Computed values

formula & system & method & remark & result \\
\hline
thermal ALD of TiN on N/Ti-terminated TiN(100) from Ti(CH3)2Cp2, then H2, then NH3 & doses: 10 Pa for 2 s then 100 Pa for 10 s then 100 Pa for 10 s, with 5 s purges & a mean-field microkinetic model on optB88-vdW//rev-vdW-DF2 (worse than guessing on published processes) & this model missed its lab check; the model lacks some of a nitride's states, so a lack of growth may be false; the model has no sink for the precursor's carbon, so any that stays limits growth & lowest temperature of the ALD window (scanned from 50 to 400 °C) 300 °C \\
thermal ALD of iridium on (211)-oriented iridium by sequential exposure to Ir(C$_{2}$H$_{4}$)$_{2}$(acetylacetonate) and H$_{2}$O & doses: 10 Pa for 2 s then 100 Pa for 10 s, with 5 s purges, acac: acetylacetonate & a mean-field microkinetic model on r2SCAN+rVV10//rev-vdW-DF2 (worse than guessing on published processes) & this model missed its lab check; every site acts as a step edge in the model; the model has no sink for the precursor's carbon, so any that stays limits growth & lowest temperature of the ALD window (scanned from 50 to 400 °C) 250 °C \\
thermal ALD cycle Pt(CH$_{3}$)$_{2}$(CO)$_{2}$/purge/NH$_{3}$/purge/H$_{2}$/purge for Pt growth on Pt(111) & doses: 10 Pa for 2 s then 100 Pa for 10 s then 100 Pa for 10 s, with 5 s purges & a mean-field microkinetic model on r2SCAN+rVV10//rev-vdW-DF2 (worse than guessing on published processes) & this model missed its lab check; the model has no sink for the precursor's carbon, so any that stays limits growth; saturation is unsure, as dense layers rebuild the surface & lowest temperature of the ALD window (scanned from 50 to 400 °C) 50 °C \\
thermal ALD of Cu on Cu(111) from Cu(hfac)2, then chd & doses: 10 Pa for 2 s then 100 Pa for 10 s, with 5 s purges, chd: 1,3-cyclohexadiene, hfac: hexafluoroacetylacetonate & a mean-field microkinetic model on optB88-vdW//rev-vdW-DF2 (worse than guessing on published processes) & this model missed its lab check; the precursor already loosens a ligand as it lands; the model has no sink for the precursor's carbon, so any that stays limits growth & lowest temperature of the ALD window (scanned from 50 to 400 °C) 50 °C \\
Rh(acac)(CO)$_{2}$/purge/O$_{3}$/purge/H$_{2}$/purge sequence for thermal ALD of Rh on Rh(100) & doses: 10 Pa for 2 s then 100 Pa for 10 s then 100 Pa for 10 s, with 5 s purges, acac: acetylacetonate & a mean-field microkinetic model on rev-vdW-DF2 (worse than guessing on published processes) & this model missed its lab check; the model has no sink for the precursor's carbon, so any that stays limits growth; saturation is unsure, as dense layers rebuild the surface; the precursor may go on decomposing, so the real window may end far lower; the film may be impure & lowest temperature of the ALD window (scanned from 50 to 400 °C) 50 °C \\
thermal ALD of CoSi2 on Co/Si-terminated CoSi2(110) from CoCl2, then SiH4, then H2 & doses: 10 Pa for 2 s then 100 Pa for 10 s then 100 Pa for 10 s, with 5 s purges & a mean-field microkinetic model on optB88-vdW//rev-vdW-DF2 (worse than guessing on published processes) & this model missed its lab check; growth may be false or begin too cold, as the functionals may put it too far downhill; growth from the precursor alone may be false; a dose's limit may be the assumed depth at some temperatures & lowest temperature of the ALD window (scanned from 50 to 400 °C) 50 °C; highest temperature of the ALD window (scanned from 50 to 400 °C) 125 °C \\
thermal ALD of W on W(110) using WOF$_{4}$ and Si$_{2}$H$_{6}$ & doses: 10 Pa for 2 s then 100 Pa for 10 s, with 5 s purges & a mean-field microkinetic model on r2SCAN+rVV10//rev-vdW-DF2 (worse than guessing on published processes) & this model missed its lab check; some by-products' volatility is assumed; saturation is unsure, as dense layers rebuild the surface; near this end, the outcome rests on a by-product's vapour pressure, which is very unsure & lowest temperature of the ALD window (scanned from 50 to 400 °C) 275 °C \\
thermal ALD of ZrSi2 on Si-terminated ZrSi2(021) (axes c < a < b) from ZrBr4, then SiH3Cl & doses: 10 Pa for 2 s then 100 Pa for 10 s, with 5 s purges & a mean-field microkinetic model on rev-vdW-DF2 (worse than guessing on published processes) & this model missed its lab check; some by-products' volatility is assumed; rests on which adsorbates are assumed to crowd each other & lowest temperature of the ALD window (scanned from 50 to 400 °C) 375 °C; highest temperature of the ALD window (scanned from 50 to 400 °C) 400 °C \\
thermal ALD of NiSi with a NiCl$_{2}$ half-cycle followed by a SiH$_{4}$ half-cycle on Ni/Si-terminated NiSi(010), axis setting b < a < c & doses: 10 Pa for 2 s then 100 Pa for 10 s, with 5 s purges & a mean-field microkinetic model on r2SCAN+rVV10//rev-vdW-DF2 (worse than guessing on published processes) & this model missed its lab check; growth may be false or begin too cold, as the functionals may put it too far downhill; growth from the precursor alone may be false; some by-products' volatility is assumed; saturation is unsure, as dense layers rebuild the surface; a dose's limit may be the assumed depth at some temperatures & lowest temperature of the ALD window (scanned from 50 to 400 °C) 50 °C; highest temperature of the ALD window (scanned from 50 to 400 °C) 50 °C \\